Simulation summary

When interstitial Ru in GeSi3 in P-4m2 (an ordered alloy, with the pure elements as reservoirs) is calculated with r2SCAN with HSE06 band edges (remark: a lower state may be missing; not checked against measurements), the formation energy with Fermi level in mid gap is 1.79 eV and the most stable charge with Fermi level in mid gap is 0.00 e.